Simulation summary

BaIn2Si2 (space group Cmcm) was studied in r²SCAN, where its In quadrupolar coupling constant CQ (absolute value) equals 98.6 MHz, its highest ν_NQR(In) equals 16.4 MHz, its principal component of the electric field gradient at the silicon site equals -0.41 ×10²¹ V/m² and its EFG asymmetry (Si) equals 0.22.
C36H26Cl2N2O8 (space group P-1) was studied in r2SCAN+rVV10, where its Cl quadrupolar coupling constant CQ (absolute value) equals 67.6 MHz and its highest ν_NQR(Cl) equals 33.9 MHz.
CaAcReO6 (space group P312) was studied in r²SCAN, where its O quadrupolar coupling constant CQ (absolute value) equals 1.18 MHz and its highest ν_NQR(O) equals 0.350 MHz.
Within r²SCAN, Nb4NiB (space group P4/mcc) is found to have a Ni quadrupolar coupling constant CQ (absolute value) of 0.515 MHz, a highest ν_NQR(Ni) of 0.258 MHz, a principal component of the electric field gradient at the boron site of 1.23 ×10²¹ V/m², an EFG asymmetry (B) of 0.00, a B quadrupolar coupling constant CQ (absolute value) of 1.20 MHz and a highest ν_NQR(B) of 0.602 MHz.
Within r²SCAN, Sc2(SO3)3 (space group P6_3/m) is found to have a S quadrupolar coupling constant CQ (absolute value) of 37.6 MHz and a highest ν_NQR(S) of 18.8 MHz.
Within r²SCAN, SrMgPd2Ga2 (space group P-3m1) is found to have a Mg quadrupolar coupling constant CQ (absolute value) of 6.34 MHz, a highest ν_NQR(Mg) of 1.90 MHz, a principal component of the electric field gradient at the palladium site of 2.57 ×10²¹ V/m², an EFG asymmetry (Pd) of 0.00, a Pd quadrupolar coupling constant CQ (absolute value) of 41.1 MHz and a highest ν_NQR(Pd) of 12.3 MHz.
Within r²SCAN, zircon-type lutetium orthovanadate (space group I4_1/amd) is found to have a V quadrupolar coupling constant CQ (absolute value) of 4.59 MHz, a highest ν_NQR(V) of 0.984 MHz, a principal component of the electric field gradient at the oxygen site of 2.00 ×10²¹ V/m², an EFG asymmetry (O) of 0.93, an O quadrupolar coupling constant CQ (absolute value) of 1.24 MHz and a highest ν_NQR(O) of 0.331 MHz.
Hf4BiAsP2 (space group P-6m2) was studied in r²SCAN, where its As quadrupolar coupling constant CQ (absolute value) equals 11.8 MHz, its highest ν_NQR(As) equals 5.91 MHz, its principal component of the electric field gradient at the phosphorus site equals 0.43 ×10²¹ V/m² and its EFG asymmetry (P) equals 0.00.